DFT results

1. YbAg₂Si₂ in I4/mmm, (100) surface, 8.3 Å film: HSE (remark: doubtful: it includes the strain energy of another functional's geometry) surface energy 1.2 J/m²
2. CmAs in Fm-3m, (001) surface, 8.7 Å film: GGA-PBEsol surface energy 0.8 J/m²